{"compound": "Li2PtP2", "space_group": "P2_1/c", "method": "r2SCAN", "crystal density [g cm⁻³]": 5.99, "E_coh per atom [eV per atom]": 3.98, "electronic density of states at the Fermi level N(EF) [per eV per atom]": 0.014}